First-principles data

Crystal  Space group  Case  Theory  Remark  Result
TiNi2Cu  Pmmn  Mg substituting for Ti, 1 in 8  HSE06  -  mean density of states in a window of roughly ±0.4 eV centred on EF 0.400 states/eV per atom
tetragonal Ti₉InAl₂  P4/mmm, #123  neutral V(Ti) (site 2 of 4), 24 atoms per supercell  r2SCAN  -  mean density of states in a window of roughly ±0.4 eV centred on EF 1.181 states/eV per atom
(101)-oriented tetragonal CoNi₅ surface  P4/mmm, #123  9.5 Å thick  PBEsol  -  mean density of states in a window of roughly ±0.2 eV centred on EF 1.420 states/eV per atom; spin polarization near EF -78.58 %; max. atomic spin moment ms 1.861 μ_B
EuPdGe3  I4mm  (100) surface, 8.9 Å film  HSE06  doubtful: it includes the strain energy of another functional's geometry  surface energy σ 0.76 J/m²